Simulation summary

MgCd3S4 (space group P-43m)
functional: Kwant, on bands from HSE06 with spin-orbit coupling
peak forward tunneling current density: -3.8 log₁₀ of A/cm²
zero-bias tunneling resistance: 2 log₁₀ of Ω cm²
tunnelling current at a reverse bias of 0.3 V: -0.84 log₁₀ of A/cm²